According to r²SCAN, Al migration by the interstitial mechanism in SiC (4H, charge +3) (remark: this method missed its lab check) has a hopping barrier within the (0 0 1) plane of 2.42 eV.
According to RPA+ on HSE06's orbitals, Cu<sub>i</sub> diffusion in orthorhombic Si<sub>2</sub>N<sub>2</sub>O (+1 charge state) (remark: this method missed its lab check) has a migration energy E<sub>m</sub> parallel to [0 0 1] of 0.31 eV.
At the RPA+ on HSE06's orbitals level, Au<sub>i</sub> diffusion in θ-Al<sub>2</sub>O<sub>3</sub> (+1 charge state) (remark: this method missed its lab check) shows a migration energy E<sub>m</sub> parallel to [0 1 0] of 0.40 eV.
According to CCSD(T) embedded in RPA+, Sn migration by the interstitial mechanism in GaP (zinc-blende, charge 0) (remark: The region's orbitals weren't clearly set apart from the rest in both structures, so the two regions may not be alike) has a ΔE<sub>m</sub> for three-dimensional migration of 1.06 eV.
According to r²SCAN, diffusion of hafnium-site strontium via hafnium vacancies in monoclinic HfO<sub>2</sub> in P2<sub>1</sub>/c, monoclinic (-6 charge state) (remark: The guest and the vacancy have formal charges of one sign, so they may repel, and be kept together only by the definition) has a barrier to migration along the (1 0 0) plane of 3.22 eV and an upper bound on the 3D migration barrier of 4.42 eV.
According to RPA+ on HSE06's orbitals, Br<sub>i</sub> diffusion in zinc-blende BN (+1 charge state) (remark: this method missed its lab check) has a ΔE<sub>m</sub> for three-dimensional migration of 5.63 eV.
At the RPA+ on r2SCAN's orbitals level, C migration by the vacancy mechanism in Si (diamond-cubic, on Si's site, paired with a vacancy of Si, charge -1, unpaired electrons: 1) (remark: r2SCAN's gap at that k-point is only 0.47 eV in one structure, and the RPA is unsure at small gaps; The program warned of lost_moment; this method missed its lab check) shows a ΔE<sub>m</sub> for three-dimensional migration of 2.70 eV.
According to RPA+ on HSE06's orbitals, In<sub>i</sub> diffusion in β-Ga<sub>2</sub>O<sub>3</sub> (+3 charge state) (remark: In r2SCAN a form with the displaced host atom further from the guest, or the host further rearranged, lies up to 0.2 eV below the lowest compact form; this method missed its lab check) has a migration energy E<sub>m</sub> parallel to [0 1 0] of 1.01 eV.